Calculations on the surface step MoO2I2* + Al* → MoO2I* + AlI* on the (321) face of molybdenum with r²SCAN+rVV10//rev-vdW-DF2 (remark: this method puts whole depositions too far uphill) yield a ΔEr (each adsorbed species calculated separately) of 0.17 eV.

Calculations on the reaction O-H* + Ru(cymene)(chd) → O-Ru(cymene)(chd·H)* (Ru(cymene)(chd) = (1,3-cyclohexadiene)(p-cymene)ruthenium) at a full inhibitor layer of acetic acid (bound by AcOH + OH* → C2H3O2* + H2O; 0.7 per nm²) on methylated amorphous SiO2 (a model of SiOCH), with 2.8 Si-CH3 and 1.4 OH per nm² (1.45 nm² cell) with rev-vdW-DF2//r²SCAN+rVV10 (remark: not checked against measurements; one patch of a glass that a learned potential made; the slab may have a lower form) yield an energy change of reaction from isolated reactants to adsorbed products of -0.06 eV.

Calculations on H scission step BH2OC(CH3)(CHC(CH3)(O))* → BHOC(CH3)(CHC(CH3)(O))* + H* on the (111) facet of Ir with RPBE//rev-vdW-DF2 (remark: not checked against measurements) yield a ΔEr (each adsorbed species calculated separately) of -0.12 eV.

With r²SCAN+rVV10, we obtain for the reaction MoOF4 → MoOF3* + F* at a full inhibitor layer of aniline (bound by aniline + OH* → C6H6N* + H2O; 4.5 per nm²) on amorphous Al2O3 surface with an OH density of 7.2 nm⁻² (1.11 nm² of surface per supercell) (remark: not checked against measurements; in the adsorbed product the ligand only bridges to the surface; one patch of a glass that a learned potential made; the slab has a lower form) an energy change of reaction from isolated reactants to adsorbed products of -0.33 eV.

Calculations on the reaction Co(tmeda)* → Co* + tmeda* on Co(0001) (tmeda: tetramethylethylenediamine) with optB88-vdW//rev-vdW-DF2 (remark: this method puts whole depositions too far uphill) yield a ΔEr (each adsorbed species calculated separately) of 0.81 eV.

Calculations on the reaction Ti(Cp)* → Ti(cyclo[CCHCHCHCH])* + H* on Al-terminated Al3Ti(110) with RPBE//rev-vdW-DF2 (remark: this method puts whole depositions too far uphill) yield a ΔEr (each adsorbed species calculated separately) of 0.93 eV.

Calculations on the reaction O-H* + HfCl4 → O-HfCl3* + HCl at a full inhibitor layer of pyridine (bound by pyridine + H* → C5H6N*; 1.4 per nm²) on amorphous TiO2 with 4.1 OH per nm² (1.46 nm² cell) with r²SCAN+rVV10 (remark: not checked against measurements; includes a rearrangement of the surface; one patch of a glass that a learned potential made; the reference layer relaxed to a lower form) yield a ΔEr for non-interacting reactants going to non-interacting products of -0.50 eV.

With optB88-vdW//rev-vdW-DF2, we obtain for the surface reaction C5H4(C2H5)* + O* → cyclo[C(CHCH3)CHCHCHCH]* + OH* on the (111) facet of Ni (remark: not checked against measurements) a ΔEr (each adsorbed species calculated separately) of -0.07 eV.

With optB88-vdW//r²SCAN+rVV10, we obtain for the reaction O-H* + HfCp(NMe2)3 → O-Hf(C5H5)(NMe2)2* + HNMe2 (HfCp(NMe2)3 = (cyclopentadienyl)tris(dimethylamido)hafnium) at a full inhibitor layer of methanesulfonic acid (bound by MeSO3H + OH* → CH3SO3* + H2O; 4.2 per nm²), less one molecule per cell, on amorphous HfO2 surface with an OH density of 6.7 nm⁻² (1.19 nm² of surface per supercell) (remark: not checked against measurements; a spectator ligand has slipped on or left its metal; one patch of a glass that a learned potential made; the reference layer relaxed to a lower form) an energy change of reaction from isolated reactants to adsorbed products of 0.27 eV.

With r²SCAN+rVV10//rev-vdW-DF2, we obtain for the dissociation of adsorbed CH2CN into adsorbed CHCN and H on Cu(111) (remark: not checked against measurements) a ΔEr (each adsorbed species calculated separately) of 0.32 eV.

With RPBE//rev-vdW-DF2, we obtain for AlBr2Cl* → AlBrCl* + Br* on Al/Sc-terminated Al3Sc(111) (remark: this method puts whole depositions too far uphill) a ΔEr (each adsorbed species calculated separately) of -0.23 eV.

Calculations on the reaction P=O + NH3 → P(NH2)-OH of one molecule with one P=O bond in BPSG with an atomic ratio B:P:Si = 3:2:14 (modeled as Si28B6P4O75) (reaction at one representative 1.45 Å bond, the attacked phosphorus lying 1.45, 1.57, 1.57 and 1.60 Å from its four bonded O atoms, the double-bonded oxygen joined to 1 P) with PBE0-D3(BJ) on r²SCAN+rVV10 geometries (remark: the same calculation in r2SCAN+rVV10 missed its lab check on reaction energies; the glass is a bond-switching model) yield an energy of reaction from the separated gas molecule and glass, negative when energetically favored of 0.68 eV.